Simulation summary

Q: What does HSE give for a W-for-Ga substitution in zinc-blende GaP (in its lowest form at each charge) (remark: not checked against measurements)?
A: The lowest eigenvalue of the elastic dipole tensor in charge state 0 (positive for lattice expansion) is 0.8 eV, the intermediate principal elastic dipole component, charge 0 (sign convention: positive = expansive) is 0.8 eV and the highest principal component of the elastic dipole tensor, P_max (charge state 0, positive for expansion of the host) is 2.2 eV.

Task: estimate the CCSD(T)//ωB97X-D3(BJ) result for the gas-phase dissociation Co(O)H2 → Co(O)H + H (remark: not checked against measurements; some of this molecule's thresholds have a large triples correction; spin-contaminated; a species has a lower, rearranged form; the neutral has a lower form).
Answer: D_0 1.59 eV

Task: estimate the r2SCAN+rVV10 result for wurtzite AlN with B on 8.33% of the cation sites ((0001) film at -2% biaxial strain, one quasi-random Al44B4N48 cell).
Answer: mean net Bader charge of Al 2.50 e, mean net Bader charge of B 2.21 e and mean net Bader charge of N -2.48 e

Task: estimate the r2SCAN+rVV10 result for PH3 on Si(100)(2×1) with a single NH2 and a single H on each dimer, the NH2 groups aligned on one side of the row (coverage 0.85 per nm², intact) (remark: not checked against measurements).
Answer: energy of adsorption, negative when adsorption is favorable -0.21 eV

Q: What does RPBE//rev-vdW-DF2 give for the (01-11) surface of Ni2Al3 in P-3m1 (outer planes as cut: Al/Ni/Al/Ni at depths of 0.0/0.4/0.9/1.4 Å, axes: 4.0 × 4.0 × 4.9 Å) (remark: not checked against measurements)?
A: The E_vac − EF is 4.23 eV.

Q: What does r²SCAN give for interstitial C at the Σ5 (310)[001] symmetric tilt grain boundary in CsCl-type RuAl (1.18 solute atoms per nm²) (remark: not checked against measurements)?
A: The segregation energy at the most favorable site relative to the corresponding bulk RuAl site, negative if segregating is -0.82 eV.

Task: estimate the ωB97M-V//ωB97X-D3(BJ) result for gaseous GeMe2(Me-amd) (name: (N,N'-dimethylacetamidinato)dimethylgermanium) (remark: not checked against measurements).
Answer: adiabatic electron affinity 1.73 eV

Task: estimate the detailed balance with unit sticking on rev-vdW-DF2 result for SiClF3(ads) on the mixed Ni–Si termination of NiSi(010) (unit cell edges b < a < c) (remark: this method missed its lab check on binding energies).
Answer: log₁₀ of the desorption rate coefficient in s⁻¹ at 200 °C 13.5, log₁₀ of the desorption rate coefficient in s⁻¹ at 300 °C 13.8 and log₁₀ of the desorption rate coefficient in s⁻¹ at 400 °C 13.9

Task: estimate the ωB97M-V/SMD//B3LYP-D4 with no outer waters result for the water-solvated anion CN⁻ (singlet; ligand, in any protonation state: cyanide).
Answer: most negative IAO atomic charge among the donor atoms -0.61 e

Q: What does ωB97X-D3(BJ) give for gaseous GeH(GeH3)⁺ (doublet, cation of: (germyl)hydridogermanium)?
A: The central Ge partial charge (Hirshfeld) is 0.61 e, the net Hirshfeld charge on the single-atom hydrogen ligand of the central germanium is 0.01 e, the Hirshfeld charge on the germyl ligand is 0.38 e, the Hirshfeld spin population on the central Ge atom is 0.72, the spin population (Hirshfeld) of the terminal hydrogen attached to the central germanium is 0.06 and the Hirshfeld spin population on the germyl ligand is 0.23.

Task: estimate the r2SCAN-D4//ωB97X-D3(BJ) result for the gas-phase dissociation SiMe2(NCO) → SiMe2 + NCO (remark: not checked against measurements).
Answer: D_0 4.30 eV

Q: What does r2SCAN ΔSCF on r2SCAN+rVV10 geometries give for a Hf atom (bonded to 4 I, and to 4 Ir of the surface) of intact adsorbed HfI4 on Ir(111) (clean surface) (coverage 0.98 per nm²) (remark: not checked against measurements; partly dissociated, with a bond stretched by over 18%; at best metastable, as a reacted form is lower; less sure for a transition metal in a compound)?
A: The Hf 4f7/2 CLS relative to Hf coordinated to 4 I in an isolated HfI4 molecule, with the pre-adsorption surface work function added is -2.24 eV, the initial-state (IS) shift of the Hf 4f7/2 core-electron binding energy from that of Hf attached to 4 I in gaseous HfI4, corrected by adding the adsorbate-free surface's work function is 0.01 eV and the Hf 4f7/2 binding-energy shift due to final-state effects, relative to hafnium bonded to 4 iodine atoms in gaseous HfI4, after adding the work function of the surface without adsorbates is -2.25 eV.